Simulation summary

When Pt substituting for Zr in monoclinic zirconium oxide (#14) (charge +1, spin 1/2, about C1 symmetry, nucleus: O with 3 Zr at 2.05 to 2.19 Å, 2.79 Å from the atom with the most spin) is calculated with HSE, the isotropic ¹⁷O hyperfine coupling a is -5.01 MHz, the axial ¹⁷O hyperfine coupling b (A∥ = a + 2b) is -4.88 MHz, the quadrupole coupling eQVzz/h of ¹⁷O is 0.99 MHz, the field-gradient asymmetry η is 0.84, the net spin on the atom (in its Voronoi cell) is 0.027 electrons and the net s spin on the atom (in its PAW sphere) is 0.001 electrons.
When Mg substituting for Ga paired with Si substituting for Ga in monoclinic gallia (charge +1, spin 1/2, on the Ga site with 4 O at a mean 1.84 Å and the Ga site with 6 O at a mean 2.00 Å, about C1 symmetry, nucleus: O with 3 Ga at 1.85 to 1.94 Å, 2.72 Å from the atom with the most spin) is calculated with DD-PBE0 on HSE06 geometries, the isotropic ¹⁷O hyperfine coupling a is -8.99 MHz, the axial ¹⁷O hyperfine coupling b (A∥ = a + 2b) is -7.67 MHz, the quadrupole coupling eQVzz/h of ¹⁷O is 6.81 MHz and the net spin on the atom (in its Voronoi cell) is 0.041 electrons.